First-principles data

Within r²SCAN-L, Si2Ge3C (#44) is found to have a volume per atom of 17.9 A^3/atom. Within PET-OMat-S (machine-learned potential), IrMoTaTi (#216) (remark: without LO-TO splitting) is found to have a highest Γ-point phonon frequency of 242 cm^-1. B19 AuTi martensite (+1% (001) biaxial strain) was studied in PBEsol (remark: doubtful: the average over energy may be far from the value at the Fermi level itself, and can even change the other way), where its D(E) averaged from about 0.2 eV below to about 0.2 eV above E_F equals 1.001 states/eV per atom. Mg2SrSb2O8 (#148) was studied in DD-r²SCANH, where its calculated lowest direct bandgap equals 5.307 eV.